compound  system  theory  remark  depth of the incident particle at 0.8 fs [Å]  depth of the incident particle at 5 fs [Å]  depth of the incident particle at 9.2 fs [Å]  depth of the incident particle at 13.4 fs [Å]  depth of the incident particle at 17.7 fs [Å]  depth of the incident particle at 22.2 fs [Å]
clean Si(100)-p(2×2) asymmetric-dimer surface after addition of 13.5 F/nm²  one impact of a neutral 50 eV Ar atom, 0° incidence, aimed 0.1 Å from the midpoint of the widest opening between the uppermost atoms, line of flight 1.44 Å from a F atom lying 0.5 Å beneath the top and 0.89 Å from a Si atom lying 3.5 Å beneath the top, T_slab = 0 K, depths below the topmost host atom (negative above)  r2SCAN molecular dynamics  the slab is thin for this impact; one trajectory, not a mean  -3.00  -2.35  -1.70  -1.05  -0.40  0.24